First-principles data

When intermetallic Mn2Ni10Al3Ga [Amm2] is calculated with MACE-MPA-0 (machine-learned potential), the shear modulus (Hill average) is 60.71 GPa, the Young's modulus (Hill average) is 161.7 GPa, the highest zone-centre vibration of the computed cell is 389.9 cm⁻¹, the energy of mixing from MnNi5Ga2 and MnNi5Al2 in the I4/mmm structure is -0.239 meV/atom, the Poisson's ratio (Hill average) is 0.332 and the longitudinal speed of sound in a polycrystal is 5.700 km/s.
When barium lutetium oxide (Ba3Lu4O9) [R32] is calculated with GGA-PBEsol, the formation energy is -3.3 eV/atom.